Q: What does hybrid DFT (HSE06) give for V_Si near the polar-face nitrided SiO<sub>2</sub>–4H-SiC interface (1.3 Å into the 4H-SiC from interface 2, the C face, (000-1), of 4H-SiC against nitrided SiO2, at a site bonded to 2 C + 2 N) (remark: one site in one model; one charge is only metastable; includes a wider rearrangement of the stack; this method missed its lab check)?
A: The E<sub>t</sub> − E<sub>v</sub> (-2/-3), 4H-SiC is 3.53 eV, the energy of the 4H-SiC CBM above the -2/-3 transition level is -0.39 eV, the thermodynamic transition level ε(-2/-3) relative to the valence band maximum of amorphous SiO<sub>2</sub> is 5.81 eV and the conduction band minimum of amorphous SiO<sub>2</sub> minus the (-2/-3) charge transition level is 1.66 eV.